Computed values

compound	case	theory	remark	energy relative to the polar orthorhombic Pca2_1 film [meV per formula unit]
vacancy-compensated Zn-doped Pca2₁ Hf0.5Zr0.5O2, Zn on 3.12% of cation sites and vacancies on 1.56% of O sites	on a (001) polar-phase template at -2% epitaxial strain, in its own energetically favored orientation, one Zr16Hf15ZnO63 quasirandom configuration	HSE06 on r2SCAN+rVV10 geometries	not checked against measurements	-28.3
P21/c Hf0.5Zr0.5O2 with 6.25% of the cations replaced by Lu, charge-balanced by O vacancies at 1.56% site concentration	on a (111) polar-phase template at 0% epitaxial strain, in its own energetically favored orientation, one Hf15Zr15Lu2O63 quasirandom configuration	PBEsol	not checked against measurements; the monoclinic phase is strongly distorted	32.8
P21/c ZrO2 with 6.25% of the cations replaced by Sr, charge-balanced by O vacancies at 3.12% site concentration	on a (001) polar-phase template at 0% epitaxial strain, in its own energetically favored orientation, one Zr30Sr2O62 quasirandom configuration	LDA	not checked against measurements	3.2
vacancy-compensated La-doped Pca2₁ ZrO2, La on 6.25% of cation sites and vacancies on 1.56% of O sites	on a (001) polar-phase template at 0% epitaxial strain, in its own energetically favored orientation, one Zr30La2O63 quasirandom configuration	PBEsol	not checked against measurements	0.0
charge-compensated Gd-doped tetragonal HfO2 (P42/nmc) with Gd on 6.25% of cation sites and vacancies on 1.56% of O sites	on a (001) polar-phase template at +1% epitaxial strain, in its own energetically favored orientation, one Hf30Gd2O63 quasirandom configuration	PBEsol	the same calculation in r2SCAN+rVV10 missed its lab check; the tetragonal cell is distorted, and is tetragonal only on average	5.4
tetragonal Hf0.5Zr0.5O2 (P42/nmc)	on a (101) polar-phase template at +2% epitaxial strain, in its own energetically favored orientation, one Hf16Zr16O64 quasirandom configuration	PBEsol	the same calculation in r2SCAN+rVV10 missed its lab check; the tetragonal cell is distorted, and is tetragonal only on average	33.1
tin-doped ZrO2, monoclinic P21/c polymorph, 6.25% cation-site doping	on a (111) polar-phase template at -2% epitaxial strain, in its own energetically favored orientation, one Zr30Sn2O64 quasirandom configuration	HSE06 on r2SCAN+rVV10 geometries	not checked against measurements; the monoclinic phase is strongly distorted	-30.8
cerium-doped HfO2, antipolar orthorhombic phase (Pbca), dopant concentration 12.5% of cation sites	on a (111) polar-phase template at -2% epitaxial strain, in its own energetically favored orientation, one Hf28Ce4O64 quasirandom configuration	r2SCAN+rVV10	not checked against measurements	-14.8
vacancy-compensated Y-doped Pca2₁ HfO2, Y on 6.25% of cation sites and vacancies on 1.56% of O sites	on a (111) polar-phase template at -2% epitaxial strain, in its own energetically favored orientation, one Hf30Y2O63 quasirandom configuration	r²SCAN	not checked against measurements	-0.7
monoclinic (P21/c) Hf0.5Zr0.5O2 with uncompensated vacancies on 1.56% of the O sites	clamped to the polar phase's (001) plane at 0% biaxial strain, in its own lowest orientation, one quasi-random Hf16Zr16O63 cell	r²SCAN	not checked against measurements	-42.9
vacancy-compensated Ca-doped Pca2₁ ZrO2, Ca on 6.25% of cation sites and vacancies on 3.12% of O sites	on a (001) polar-phase template at +2% epitaxial strain, in its own energetically favored orientation, one Zr30Ca2O62 quasirandom configuration	r2SCAN+rVV10	not checked against measurements; the polar phase is strongly distorted	-17.6
In:HfO2 in the antipolar Pbca phase, 6.25 cation% In, with compensating V_O on 1.56% of O sites	on a (111) polar-phase template at +2% epitaxial strain, in its own energetically favored orientation, one Hf30In2O63 quasirandom configuration	r2SCAN+rVV10	not checked against measurements	-12.6
vacancy-compensated Ba-doped Pca2₁ HfO2, Ba on 6.25% of cation sites and vacancies on 3.12% of O sites	on a (001) polar-phase template at 0% epitaxial strain, in its own energetically favored orientation, one Hf30Ba2O62 quasirandom configuration	r²SCAN	not checked against measurements	0.0
ZrO2, o-phase, Pbca, antipolar	epitaxially strained to the (101) plane of the polar phase at -2% biaxial strain, in its own lowest-energy orientation	r2SCAN+rVV10	not checked against measurements	-23.2
antipolar orthorhombic (Pbca) ZrO2 with Al on 6.25% of the cation sites and Ta on 6.25% of the cation sites	clamped to the polar phase's (001) plane at -2% biaxial strain, in its own lowest orientation, one quasi-random Zr28Al2Ta2O64 cell	r2SCAN+rVV10	not checked against measurements	-8.8
tin-doped tetragonal-phase Hf0.5Zr0.5O2 (P42/nmc), doping level 6.25% of cation sites	on a (001) polar-phase template at -2% epitaxial strain, in its own energetically favored orientation, one Hf15Zr15Sn2O64 quasirandom configuration	PBEsol	the same calculation in r2SCAN+rVV10 missed its lab check; the tetragonal cell has distorted in this method	39.9
P21/c HfO2 with 6.25% of the cations replaced by Er, charge-balanced by O vacancies at 1.56% site concentration	on a (001) polar-phase template at 0% epitaxial strain, in its own energetically favored orientation, one Hf30Er2O63 quasirandom configuration	LDA	not checked against measurements	-31.4
N-doped monoclinic HfO2 (P21/c) with N on 3.12% of anion sites and charge-compensating vacancies on 1.56% of O sites	sharing the in-plane lattice of the polar phase's (001) film at -2% biaxial strain, in the orientation where its own energy is lowest, Hf32O61N2 computational cell	HSE06 on r2SCAN+rVV10 geometries	not checked against measurements	-60.9
Zn:ZrO2 in the antipolar Pbca phase, 3.12 cation% Zn, with compensating V_O on 1.56% of O sites	on a (111) polar-phase template at 0% epitaxial strain, in its own energetically favored orientation, one Zr31ZnO63 quasirandom configuration	LDA	not checked against measurements	-7.4
polar orthorhombic (Pca21) ZrO2 with Ce on 12.5% of the cation sites	clamped to the polar phase's (001) plane at +2% biaxial strain, in its own lowest orientation, one quasi-random Zr28Ce4O64 cell	PBEsol	not checked against measurements	-11.1
tetragonal (P42/nmc) HfO2 with Ca on 6.25% of the cation sites and compensating vacancies on 3.12% of the O sites	clamped to the polar phase's (111) plane at +2% biaxial strain, in its own lowest orientation, one quasi-random Hf30Ca2O62 cell	PBEsol	the same calculation in r2SCAN+rVV10 missed its lab check; the tetragonal cell is distorted, and is tetragonal only on average	-17.2
charge-compensated Sc-doped tetragonal HfO2 (P42/nmc) with Sc on 6.25% of cation sites and vacancies on 1.56% of O sites	on a (001) polar-phase template at -2% epitaxial strain, in its own energetically favored orientation, one Hf30Sc2O63 quasirandom configuration	r2SCAN+rVV10	this method missed its lab check	51.0
titanium-doped Hf0.5Zr0.5O2, monoclinic P21/c polymorph, 12.5% cation-site doping	on a (111) polar-phase template at 0% epitaxial strain, in its own energetically favored orientation, one Hf14Zr14Ti4O64 quasirandom configuration	r2SCAN+rVV10	not checked against measurements; the monoclinic phase is strongly distorted	23.0
La:HfO2 in the antipolar Pbca phase, 6.25 cation% La, with compensating V_O on 1.56% of O sites	on a (111) polar-phase template at -3% epitaxial strain, in its own energetically favored orientation, one Hf30La2O63 quasirandom configuration	r2SCAN+rVV10	not checked against measurements	-5.4
titanium-doped HfO2, monoclinic P21/c polymorph, 6.25% cation-site doping	on a (001) polar-phase template at +2% epitaxial strain, in its own energetically favored orientation, one Hf30Ti2O64 quasirandom configuration	PBEsol	not checked against measurements	-92.4
monoclinic (P21/c) ZrO2 with Ba on 6.25% of the cation sites and compensating vacancies on 3.12% of the O sites	clamped to the polar phase's (111) plane at +2% biaxial strain, in its own lowest orientation, one quasi-random Zr30Ba2O62 cell	r²SCAN	not checked against measurements; the polar phase is strongly distorted	-3.9
P21/c Hf0.5Zr0.5O2 with 3.12% of the cations replaced by Be, charge-balanced by O vacancies at 1.56% site concentration	on a (001) polar-phase template at 0% epitaxial strain, in its own energetically favored orientation, one Zr16Hf15BeO63 quasirandom configuration	PBEsol	not checked against measurements	-51.2
monoclinic (P21/c) ZrO2 with Ga on 6.25% of the cation sites and compensating vacancies on 1.56% of the O sites	clamped to the polar phase's (111) plane at +3% biaxial strain, in its own lowest orientation, one quasi-random Zr30Ga2O63 cell	r2SCAN+rVV10	not checked against measurements; the polar phase is strongly distorted	-16.6
polar orthorhombic (Pca21) Hf0.5Zr0.5O2 with Sr on 3.12% of the cation sites and compensating vacancies on 1.56% of the O sites	clamped to the polar phase's (001) plane at +1% biaxial strain, in its own lowest orientation, one quasi-random Zr16Hf15SrO63 cell	PBEsol	not checked against measurements	-5.2
polar o-HfO2 co-doped on the cation sublattice with Y (6.25%) and Ta (6.25%)	on a (001) polar-phase template at +2% epitaxial strain, in its own energetically favored orientation, one Hf28Y2Ta2O64 quasirandom configuration	r2SCAN+rVV10	not checked against measurements	-12.4
P21/c Hf0.5Zr0.5O2 with 6.25% of the cations replaced by Gd, charge-balanced by O vacancies at 1.56% site concentration	on a (001) polar-phase template at +2% epitaxial strain, in its own energetically favored orientation, one Hf15Zr15Gd2O63 quasirandom configuration	PBEsol	not checked against measurements	-74.1
polar o-ZrO2 co-doped on the cation sublattice with La (6.25%) and Ta (6.25%)	on a (001) polar-phase template at 0% epitaxial strain, in its own energetically favored orientation, one Zr28La2Ta2O64 quasirandom configuration	HSE06 on r2SCAN+rVV10 geometries	not checked against measurements	0.0